CoCuO4 in I4_1md, 4 GPa | HSE03 | net magnetic moment 0.41 μB per atom
MnNi2Al in P4/mmm | DFT (LDA) | net magnetic moment 1.01 μB per atom
Pt3Co5Pd2 in P3m1 | DFT-r2SCAN | net magnetic moment 1.16 μB per atom
CoCu2 in P-3m1 | DFT-r2SCAN | net magnetic moment 0.59 μB per atom
Rb2CoF6 in Fm-3m, -2.4% uniaxial strain parallel to [001] | DFT-HSE06 | net magnetic moment 0.11 μB per atom
CoNi4 in I4/mmm, lattice fixed to that of RhNi4 | TASK | net magnetic moment 0.98 μB per atom
TiTaCr2C4 in R-3m, lattice fixed to that of ZrTaCr2C4 | DFT-r2SCAN | net magnetic moment 0.56 μB per atom
CrSnO2 in P63/mmc, spins parallel | DFT-PBEsol | net magnetic moment 0.75 μB per atom